| Formula | Symmetry | Method | Average distance from the Cd site to its 12 nearest neighbors [Å] |
|---|---|---|---|
| Cd3 Pt1 | C2/m | DFT (r2SCAN) | 3.001 |